{"compound": "CoCu3", "space_group": "P4/nmm", "method": "DFT (LDA)", "net moment [μB/atom]": 0.3}
{"compound": "Hf2AlN", "space_group": "R3m", "method": "PET-OMAD-S (machine-learned potential)", "bulk modulus [GPa]": 148}
{"compound": "Ni4PdPt3", "space_group": "P4mm", "method": "DFT-PBEsol", "lattice constant a [Å]": 2.680, "lattice constant c [Å]": 14.22, "density [g/cm³]": 15.07, "mean distance to the nearest neighbour [Å]": 2.551}
{"compound": "URh5Al2", "space_group": "I4/mmm", "method": "MACE-MPA-0 (machine-learned potential)", "shear modulus (Hill average) [GPa]": 78.50, "Young's modulus (Hill average) [GPa]": 208.8, "elastic constant C11 [GPa]": 312.1, "elastic constant C12 [GPa]": 154.3, "elastic constant C13 [GPa]": 160.2, "elastic constant C33 [GPa]": 272.9}